Calculated properties

- Mn2As2Se5S3 (P1): HSE06 net moment 0.37 μB/atom
- FeGeOSe (Pca21), 2D form, 2L: HSEsol (remark: not the ground state; doubtful: the cells may differ in a second way, such as a distortion that only some of them made, so their differences needn't come from the stated change) largest spin moment on one atom 3.547 μB
- MnCoPd2Ni8 (I4mm): LDA net moment 0.85 μB/atom
- La2Pt4Ga3Si (P-4m2), neutral Pt-on-Ga antisite (5-fold site), 30-atom cell: r2SCAN density of states within about 0.4 eV of the Fermi level 0.525 states/eV per atom